Task: estimate the r2SCAN+rVV10 result for LiRh2Sb (Fm-3m, #225).
Answer: shear modulus 62 GPa and Young's modulus 166 GPa

Task: estimate the r2SCAN+rVV10 result for Ti5NbC5 (Cm, #8).
Answer: shear modulus 173 GPa and Young's modulus 412 GPa